Calculated properties

BeZn3O4 [I-42m] was studied in HSE06+BSE, where its refractive index at 589 nm with excitons equals 2.082.